formula, system, method, remark, "Al 2p3/2 core ionization energy (relative to the vacuum level of the surface with no adsorbate, calibrated using one experimental peak) [eV]"
am-Al₂O₃ with a surface OH concentration of 7.2 per nm², "surface Al atom (bonded to 4 O, and to N of the adsorbate; 1.7 Å below the adsorbate-free surface's top heavy atom) beside intact adsorbed ZrCp(NMe2)3, coverage 0.45 per nm²", PBEsol ΔSCF on r2SCAN+rVV10 geometries, "its lab check passed, but had no case like this; one small patch, and a learned potential made the glass; the surface is metastable, as it has a lower form; its calibration, in a metal, may not carry over; at best metastable, as a reacted form is lower; a bond of the surface opens", 79.21